Task: estimate the B3LYP-D4/C-PCM result for the 1st TS of Sc-N scission in ScN wet etching (etchant HF, water solvent, cluster model ScCl2(H2O)-NHSc(OH)2(H2O)) (3 further explicit waters, etchant at 1 mol/L, a path on which the metal first binds the new group; at this point: Sc-F forms).
Answer: r(Sc–N_leaving) 2.187 angstrom, imaginary-mode frequency ν_i (magnitude) 117 cm-1, bond-forming Sc–F distance 2.856 angstrom and entering group–reaction centre–leaving group angle 75 degrees